intermetallic RuCo (space group R-3m) was studied in PET-OMat-S (machine-learned potential), where its ΔEf equals 0.20 eV atom⁻¹.
barium copper fluoride (BaCuF4) (space group Cmc2_1) (under biaxial strain of +1.5% in the (001) plane) was studied in rSCAN, where its magnetization M equals 0.17 Bohr magnetons per atom.